Simulation summary

## Nb4InC2Se (P-6m2), (11-20) surface, 4.8 Å film
hybrid DFT (HSE06) results
calculated VBM–CBM gap: 0.00 eV

## ordered Mg0.2Zn0.8Pt (#123)
hybrid DFT (HSE06) results
calculated VBM–CBM gap: 0.00 eV

## Zr4NbGa3 (I4/mcm), (101) surface, 11.7 Å film
hybrid DFT (HSE06) results
calculated VBM–CBM gap: 0.00 eV

## BaLaAs (#69)
hybrid DFT (HSE06) results
calculated VBM–CBM gap: 0.00 eV